Simulation summary

TASK predicts that a two-dimensional crystal of S4SnZr in C2/m (2-layer-thick film) has a m_h* (harmonic average over directions) of 0.607 mₑ.